First-principles data

At the HSE level, a Li interstitial defect next to a La-for-Hf substitution in baddeleyite-type HfO2 (charge +1, spin 1/2, about C1 symmetry, nucleus: Hf with 7 O at 2.03 to 2.73 Å and 1 Li at 2.58 Å, 2.73 Å from the atom with the most spin) shows a net spin on the atom (in its Voronoi cell) of -0.012 electrons, a net p spin on the atom (in its PAW sphere) of -0.001 electrons and a net d spin on the atom (in its PAW sphere) of -0.011 electrons.